Simulation summary

Hf3O3N2 (Cmcm); r2SCAN; r2SCAN Boltzmann-transport lattice thermal conductivity κl along the best-conducting direction at 300 K: 17.56 W/mK
Ca6HfS8 (Fm-3m); r2SCAN; r2SCAN Boltzmann-transport lattice thermal conductivity κl along the best-conducting direction at 300 K: 5.45 W/mK; r2SCAN isotope effect P = (κ_pure − κ_nat)/κ_nat on the lattice thermal conductivity at 300 K: 1.74 %
β-Ga2O3; r2SCAN; r2SCAN Boltzmann-transport lattice thermal conductivity κl along the best-conducting direction at 300 K: 22.23 W/mK
CdGaPS (R3m); r2SCAN; r2SCAN Boltzmann-transport lattice thermal conductivity κl along the best-conducting direction at 300 K: 20.64 W/mK
Ba3Ca2Si2N6 (C2/c); r2SCAN; r2SCAN Boltzmann-transport lattice thermal conductivity κl along the best-conducting direction at 300 K: 2.89 W/mK
SrPt3O6 (Cmmm); r2SCAN; r2SCAN Boltzmann-transport lattice thermal conductivity κl along the best-conducting direction at 300 K: 43.77 W/mK
Zn2GaO2N (Cmc21); r2SCAN; r2SCAN Boltzmann-transport lattice thermal conductivity κl along the best-conducting direction at 300 K: 39.97 W/mK
ScAl3N4 (Cm); r2SCAN; r2SCAN Boltzmann-transport lattice thermal conductivity κl along the best-conducting direction at 300 K: 107.45 W/mK
rock-salt YN; r2SCAN; r2SCAN Boltzmann-transport lattice thermal conductivity κl along the best-conducting direction at 300 K: 21.22 W/mK
Al4Sb3P (I-42m); r²SCAN+rVV10; r2SCAN Boltzmann-transport lattice thermal conductivity κl along the best-conducting direction at 300 K: 36.95 W/mK
SrLa2Te4 (I-42d); r²SCAN+rVV10; r2SCAN Boltzmann-transport lattice thermal conductivity κl along the best-conducting direction at 300 K: 1.35 W/mK
TlV3O8 (P21/m); r2SCAN; r2SCAN Boltzmann-transport lattice thermal conductivity κl along the best-conducting direction at 300 K: 1.68 W/mK
InSiSe3 (P-31m); r²SCAN+rVV10; r2SCAN Boltzmann-transport lattice thermal conductivity κl along the best-conducting direction at 300 K: 4.27 W/mK
SiSeS (P21/c); r²SCAN+rVV10; r2SCAN Boltzmann-transport lattice thermal conductivity κl along the best-conducting direction at 300 K: 6.04 W/mK
Sr2GeS4 (Ama2); r2SCAN; r2SCAN Boltzmann-transport lattice thermal conductivity κl along the best-conducting direction at 300 K: 0.60 W/mK
β-Mg2Si; r2SCAN; r2SCAN Boltzmann-transport lattice thermal conductivity κl along the best-conducting direction at 300 K: 12.44 W/mK; r2SCAN isotope effect P = (κ_pure − κ_nat)/κ_nat on the lattice thermal conductivity at 300 K: 8.7 %